formula; space group; theory; result
BiSb; P2/m, monoclinic; r²SCAN+rVV10; "electrons per atom (filled shells, Bi 6s) 1.9; band centre from the Fermi level (filled shells, Bi 6s) -11.08 eV; electrons per atom (filled shells, Bi 6p) 3.0; band centre from the Fermi level (filled shells, Bi 6p) -3.03 eV; electrons per atom (filled shells, Sb 5s) 1.8; band centre from the Fermi level (filled shells, Sb 5s) -9.19 eV"
Li4VTe3O12; P2, monoclinic; DFT-r2SCAN; "electrons per atom (filled shells, O 2p) 5.0; band centre from the valence band top (filled shells, O 2p) -3.94 eV"
Er5NiPb3; P63/mcm, hexagonal; DFT-r2SCAN; "electrons per atom (filled shells, Er 5d) 2.0; band centre from the Fermi level (filled shells, Er 5d) -2.08 eV; electrons per atom (filled shells, Ni 3d) 8.9; band centre from the Fermi level (filled shells, Ni 3d) -2.13 eV; electrons per atom (filled shells, Pb 6s) 1.5; band centre from the Fermi level (filled shells, Pb 6s) -9.04 eV"
La2Pt4SbAs3; P-4m2, tetragonal; DFT-r2SCAN; "electrons per atom (filled shells, As 4p) 3.5; band centre from the Fermi level (filled shells, As 4p) -4.48 eV"
V6Mo5Ir; Immm, orthorhombic; DFT-r2SCAN; "electrons per atom (filled shells, V 3d) 3.9; band centre from the Fermi level (filled shells, V 3d) -1.93 eV; electrons per atom (filled shells, Mo 4d) 5.4; band centre from the Fermi level (filled shells, Mo 4d) -2.34 eV; electrons per atom (filled shells, Ir 5d) 7.8; band centre from the Fermi level (filled shells, Ir 5d) -3.87 eV"
Mg6Rh5In; Immm, orthorhombic; DFT-r2SCAN; "electrons per atom (filled shells, Rh 4d) 8.9; band centre from the Fermi level (filled shells, Rh 4d) -1.95 eV; electrons per atom (filled shells, In 5s) 1.4; band centre from the Fermi level (filled shells, In 5s) -6.44 eV; electrons per atom (filled shells, In 5p) 2.9; band centre from the Fermi level (filled shells, In 5p) -3.14 eV"
CuMn2O5; C2/c, monoclinic; r²SCAN+U; "electrons per atom (filled shells, Cu 3d) 9.2; band centre from the valence band top (filled shells, Cu 3d) -3.28 eV; electrons per atom (filled shells, Mn 3d) 4.8; band centre from the valence band top (filled shells, Mn 3d) -4.15 eV; electrons per atom (filled shells, O 2p) 5.0; band centre from the valence band top (filled shells, O 2p) -3.21 eV"
Ra2CrTaO6; Fm-3m, cubic; r²SCAN+U; "electrons per atom (filled shells, Cr 3d) 4.1; band centre from the valence band top (filled shells, Cr 3d) -2.22 eV; electrons per atom (filled shells, Ta 5d) 2.5; band centre from the valence band top (filled shells, Ta 5d) -3.69 eV; electrons per atom (filled shells, O 2p) 5.1; band centre from the valence band top (filled shells, O 2p) -2.38 eV"
Fe5CoGe6; P2/m, monoclinic; DFT-r2SCAN; "electrons per atom (filled shells, Ge 4p) 2.9; band centre from the Fermi level (filled shells, Ge 4p) -4.10 eV"
Y2Ni4As3P; P-4m2, tetragonal; DFT-r2SCAN; "electrons per atom (filled shells, As 4p) 3.8; band centre from the Fermi level (filled shells, As 4p) -4.64 eV; electrons per atom (filled shells, P 3p) 3.7; band centre from the Fermi level (filled shells, P 3p) -4.85 eV"
Sr2Zn(BO3)2; C2/m, monoclinic; DFT-r2SCAN; "electrons per atom (filled shells, Zn 3d) 10; band centre from the valence band top (filled shells, Zn 3d) -4.33 eV; electrons per atom (filled shells, B 2p) 1.0; band centre from the valence band top (filled shells, B 2p) -4.39 eV; electrons per atom (filled shells, O 2p) 5.1; band centre from the valence band top (filled shells, O 2p) -2.69 eV"
LaFe2SiN; Cmcm; DFT-r2SCAN; "electrons per atom (filled shells, La 5d) 2.0; band centre from the Fermi level (filled shells, La 5d) -3.10 eV; electrons per atom (filled shells, La 4f) 0.2; band centre from the Fermi level (filled shells, La 4f) -2.22 eV; electrons per atom (filled shells, Fe 3d) 6.6; band centre from the Fermi level (filled shells, Fe 3d) -2.97 eV"
Li4Sc3NpSe8; R-3m, rhombohedral; DFT-r2SCAN; "electrons per atom (filled shells, Sc 3d) 1.6; electrons per atom (filled shells, Np 6d) 2.1; electrons per atom (filled shells, Np 5f) 4.2; band centre from the valence band top (filled shells, Np 5f) -0.59 eV; electrons per atom (filled shells, Se 4p) 4.9; band centre from the valence band top (filled shells, Se 4p) -3.10 eV"
Sc4CuAgGa2; R-3m, rhombohedral; DFT-r2SCAN; "electrons per atom (filled shells, Sc 3d) 1.8; band centre from the Fermi level (filled shells, Sc 3d) -1.90 eV; electrons per atom (filled shells, Cu 3d) 9.7; band centre from the Fermi level (filled shells, Cu 3d) -3.23 eV; electrons per atom (filled shells, Ag 4d) 9.7; band centre from the Fermi level (filled shells, Ag 4d) -5.45 eV"
Y6Ge3AsS2; C2/m, monoclinic; DFT-r2SCAN; "electrons per atom (filled shells, Y 4d) 2.0; electrons per atom (filled shells, Ge 4s) 1.4; band centre from the Fermi level (filled shells, Ge 4s) -7.74 eV; electrons per atom (filled shells, Ge 4p) 3.2; band centre from the Fermi level (filled shells, Ge 4p) -1.29 eV; electrons per atom (filled shells, As 4s) 1.5"
SrScOsO6; P312, trigonal; DFT-r2SCAN; "electrons per atom (filled shells, Sc 3d) 1.2; band centre from the valence band top (filled shells, Sc 3d) -3.97 eV; electrons per atom (filled shells, Os 5d) 4.8; band centre from the valence band top (filled shells, Os 5d) -6.44 eV; electrons per atom (filled shells, O 2p) 4.9; band centre from the valence band top (filled shells, O 2p) -3.57 eV"
Au4InSb; Cm, monoclinic; DFT-r2SCAN; "electrons per atom (filled shells, Au 5d) 9.7; band centre from the Fermi level (filled shells, Au 5d) -4.58 eV; electrons per atom (filled shells, In 5s) 1.4; band centre from the Fermi level (filled shells, In 5s) -5.69 eV; electrons per atom (filled shells, In 5p) 2.1; band centre from the Fermi level (filled shells, In 5p) -3.75 eV"
CaZn6Si2; P4/mmm, tetragonal; DFT-r2SCAN; "electrons per atom (filled shells, Zn 3d) 10; band centre from the Fermi level (filled shells, Zn 3d) -8.16 eV; electrons per atom (filled shells, Si 3p) 3.9; band centre from the Fermi level (filled shells, Si 3p) -3.81 eV"
TiIr6Ga5; Immm, orthorhombic; DFT-r2SCAN; "electrons per atom (filled shells, Ga 4p) 2.2; band centre from the Fermi level (filled shells, Ga 4p) -5.10 eV"
YIn2GeTe4; P2/m, monoclinic; r²SCAN+rVV10; "electrons per atom (filled shells, Y 4d) 1.9; electrons per atom (filled shells, In 5s) 1.7; band centre from the Fermi level (filled shells, In 5s) -3.86 eV; electrons per atom (filled shells, In 5p) 1.4; electrons per atom (filled shells, Ge 4s) 1.9; band centre from the Fermi level (filled shells, Ge 4s) -7.30 eV"
TbCoSn2; P-1, triclinic; DFT-r2SCAN; "electrons per atom (filled shells, Tb 5d) 2.2; band centre from the Fermi level (filled shells, Tb 5d) -2.43 eV; electrons per atom (filled shells, Co 3d) 8.0; band centre from the Fermi level (filled shells, Co 3d) -1.74 eV; electrons per atom (filled shells, Sn 5s) 1.4; band centre from the Fermi level (filled shells, Sn 5s) -7.79 eV"
MoO3-II; -; r²SCAN+rVV10; "electrons per atom (filled shells, Mo 4d) 3.4; band centre from the valence band top (filled shells, Mo 4d) -4.15 eV; electrons per atom (filled shells, O 2p) 4.7; band centre from the valence band top (filled shells, O 2p) -2.57 eV"
RuTeSe; P21/c, monoclinic; DFT-r2SCAN; "electrons per atom (filled shells, Ru 4d) 7.4; band centre from the valence band top (filled shells, Ru 4d) -2.17 eV; electrons per atom (filled shells, Te 5s) 1.7; band centre from the valence band top (filled shells, Te 5s) -11.90 eV; electrons per atom (filled shells, Te 5p) 3.9; band centre from the valence band top (filled shells, Te 5p) -3.93 eV"
BaNi2In2; C2/m, monoclinic; DFT-r2SCAN; "electrons per atom (filled shells, Ba 5p) 5.9; band centre from the Fermi level (filled shells, Ba 5p) -13.60 eV; electrons per atom (filled shells, Ni 3d) 9.0; band centre from the Fermi level (filled shells, Ni 3d) -1.56 eV; electrons per atom (filled shells, In 5s) 1.4; band centre from the Fermi level (filled shells, In 5s) -5.65 eV"